r²SCAN+rVV10 predicts that CaAgSF (space group R-3m) has a density of 4.63 g/cm³, a decomposition energy (negative if stable) of 58 meV/atom and a cohesive energy of 4.54 eV atom⁻¹.

HSE06 predicts that DyRbO$_{2}$ (space group No. 194) has a density of 6.82 g/cm³ and a decomposition energy (negative if stable) of -92 meV/atom.

r²SCAN+D4 gives Nb$_{7}$Ta$_{6}$Te$_{26}$ (space group No. 167) a density of 7.39 g/cm³ and a density of states at the Fermi level of 0.228 per eV per atom.

r2SCAN predicts that In$_{2}$PdNi (space group No. 225) has a density of 10.01 g/cm³, a decomposition energy (negative if stable) of 93 meV/atom, a cohesive energy of 3.70 eV atom⁻¹ and a density of states at the Fermi level of 0.37 per eV per atom.

r2SCAN predicts that Al$_{2}$FeMn (space group No. 139) has a density of 5.11 g/cm³, a cohesive energy of 4.06 eV atom⁻¹ and a density of states at the Fermi level of 0.472 per eV per atom.

r²SCANh gives Zn$_{16}$AgGe$_{8}$Si$_{8}$As$_{31}$ (space group No. 1) a density of 5.05 g/cm³.

r2SCAN gives Na2Ba7Si2S7 (space group P31m) a density of 3.80 g/cm³, a decomposition energy (negative if stable) of 43 meV/atom and a cohesive energy of 4.44 eV atom⁻¹.

r2SCAN gives Pt5AlSi (space group P4/mmm) a density of 16.23 g/cm³, a decomposition energy (negative if stable) of 11 meV/atom, a cohesive energy of 5.98 eV atom⁻¹ and a density of states at the Fermi level of 0.43 per eV per atom.

r²SCAN+U gives K2CaOsO6 (space group Fm-3m) a density of 4.70 g/cm³ and a decomposition energy (negative if stable) of -39 meV/atom.

r²SCAN+U predicts that Sc$_{3}$FeNiLi$_{3}$O$_{8}$ (space group No. 5) has a density of 4.18 g/cm³ and a decomposition energy (negative if stable) of 27 meV/atom.

r2SCAN predicts that Ni$_{5}$As$_{5}$Te$_{3}$ (space group No. 12) has a density of 6.66 g/cm³, a decomposition energy (negative if stable) of 113 meV/atom, a cohesive energy of 3.57 eV atom⁻¹ and a density of states at the Fermi level of 0.45 per eV per atom.

HSE06 predicts that KDySe2 (space group R-3m) has a density of 5.13 g/cm³ and a decomposition energy (negative if stable) of -181 meV/atom.

r²SCAN+U predicts that VP$_{2}$O$_{7}$ (space group No. 24) has a density of 2.90 g/cm³ and a decomposition energy (negative if stable) of 29 meV/atom.

r2SCAN gives ordered In$_{2}$Te$_{0.5}$Se$_{2.5}$ (space group No. 1) a density of 5.75 g/cm³, a decomposition energy (negative if stable) of 46 meV/atom and a cohesive energy of 3.06 eV atom⁻¹.

r2SCAN predicts that Ti$_{32}$CuN$_{28}$ (space group No. 155) has a density of 5.34 g/cm³, a cohesive energy of 6.51 eV atom⁻¹ and a density of states at the Fermi level of 0.422 per eV per atom.

r²SCAN+rVV10 gives Bi$_{4}$Si$_{3}$Se$_{12}$ (space group No. 220) a density of 5.76 g/cm³, a decomposition energy (negative if stable) of 180 meV/atom and a cohesive energy of 3.29 eV atom⁻¹.

r2SCAN gives SnNi$_{2}$Sc$_{2}$ (space group No. 127) a density of 6.44 g/cm³, a decomposition energy (negative if stable) of 12 meV/atom, a cohesive energy of 4.72 eV atom⁻¹ and a density of states at the Fermi level of 0.70 per eV per atom.

r2SCAN predicts that GdGe₃₉AsSe₃₂S₇ (space group P1) has a density of 4.86 g/cm³, a decomposition energy (negative if stable) of 94 meV/atom and a cohesive energy of 3.46 eV atom⁻¹.

r²SCAN+rVV10 gives BiNaS$_{2}$ (space group No. 12) a density of 5.29 g/cm³, a decomposition energy (negative if stable) of 9 meV/atom and a cohesive energy of 3.33 eV atom⁻¹.

r2SCAN gives Cd$_{2}$NbTi$_{2}$N$_{2}$ (space group No. 160) a density of 7.51 g/cm³, a decomposition energy (negative if stable) of 88 meV/atom, a cohesive energy of 4.96 eV atom⁻¹ and a density of states at the Fermi level of 0.63 per eV per atom.

SCAN gives K2Ti5O10 (space group Cmcm) a density of 3.25 g/cm³ and a density of states at the Fermi level of 0.18 per eV per atom.

r²SCAN+rVV10 gives Cd$_{2}$HgS$_{3}$ (space group No. 9) a density of 5.72 g/cm³, a decomposition energy (negative if stable) of 18 meV/atom and a cohesive energy of 2.69 eV atom⁻¹.

r²SCAN+rVV10 predicts that K(HNO3)2(NO3) (space group P1) has a density of 2.08 g/cm³, a decomposition energy (negative if stable) of 10 meV/atom and a cohesive energy of 3.74 eV atom⁻¹.

r²SCAN+rVV10 gives Al$_{2}$Mg$_{2}$Se$_{5}$ (space group No. 166) a density of 3.96 g/cm³, a decomposition energy (negative if stable) of 16 meV/atom and a cohesive energy of 3.94 eV atom⁻¹.

r²SCAN+U predicts that Mo$_{2}$Y$_{2}$O$_{7}$ (space group No. 88) has a density of 5.86 g/cm³ and a decomposition energy (negative if stable) of -24 meV/atom.

r2SCAN gives V$_{6}$Sr$_{4}$Ba$_{6}$O$_{25}$ (space group No. 143) a density of 4.44 g/cm³, a decomposition energy (negative if stable) of 27 meV/atom and a cohesive energy of 5.99 eV atom⁻¹.

In experiments on Mn3B4 (Immm), the density is 5.983 g/cm³ (X-ray). r2SCAN gives Mn$_{3}$B$_{4}$ (space group No. 71) a density of 6.07 g/cm³, a decomposition energy (negative if stable) of 20 meV/atom, a cohesive energy of 5.31 eV atom⁻¹ and a density of states at the Fermi level of 0.26 per eV per atom.

r2SCAN predicts that MoLaO$_{5}$ (space group No. 2) has a density of 5.69 g/cm³, a decomposition energy (negative if stable) of 78 meV/atom and a cohesive energy of 6.01 eV atom⁻¹.

r²SCAN+rVV10 predicts that Sb8Te (space group C2/m) has a density of 6.50 g/cm³, a decomposition energy (negative if stable) of 22 meV/atom, a cohesive energy of 2.77 eV atom⁻¹ and a density of states at the Fermi level of 0.09 per eV per atom.

r2SCAN predicts that HgGaO2 (space group C2/m) has a density of 8.95 g/cm³, a cohesive energy of 3.50 eV atom⁻¹ and a density of states at the Fermi level of 0.035 per eV per atom.

r2SCAN predicts that YHf2Zr10C8O8 (space group C2/m) has a density of 6.51 g/cm³, a decomposition energy (negative if stable) of 103 meV/atom and a density of states at the Fermi level of 0.12 per eV per atom.

Experiment gives SnSe2 (P-3m1) a cohesive energy of 3.03 eV per atom (heats of formation). Experiment gives SnSe2 (trigonal, P-3m1) a density of 6.01 g/cm³. r²SCAN+rVV10 gives SnSe2 (space group P-1) a density of 5.77 g/cm³, a decomposition energy (negative if stable) of 29 meV/atom, a cohesive energy of 3.37 eV atom⁻¹ and a density of states at the Fermi level of 0.11 per eV per atom.